Computed values

Crystal	Symmetry	Method	Result
MnUO4	Imma	r2SCAN+rVV10	maximum local magnetic moment 3.90 Bohr magnetons; magnetisation μ0M 0.78 T; absolute spin polarisation at the Fermi level 100 %; E(lowest non-FM order) − E(FM) 10 meV per magnetic atom
CsCr5Te2Se6	C2/m	PBE	maximum local magnetic moment 2.80 Bohr magnetons; magnetisation μ0M 0.00 T; E(lowest non-FM order) − E(FM) -6 meV per magnetic atom